| formula | space group | system | functional | change in total cell magnetization due to one vacancy [Bohr magnetons] |
|---|---|---|---|---|
| KB4C2N3 | Cmcm | neutral N vacancy | r²SCAN | 1 |
| PdNbTe5 | Pmma | V_Nb^{0} | r²SCAN+rVV10 | 0.00 |
| ordered InTe0.75Se0.25 | P2/c | V_In^{0} | r²SCAN+rVV10 | 0.00 |
| TiZr3Ba4O12 | I4mm | V_Ti^{0} | r²SCAN | 0.00 |
| Pd5Fe2Tc | I4/mmm | V_Fe^{0} | r²SCAN | 4.34 |
| TaSbO5 | Cc | V_O^{0} | HSE06 | 0.00 |
| Os2W12Nb2Ta2Hf | C2/m | V_Nb^{0} | r²SCAN | 0.00 |
| Be2Ge3As2Te | P-4m2 | V_Ge^{0} | r²SCAN+rVV10 | 0.00 |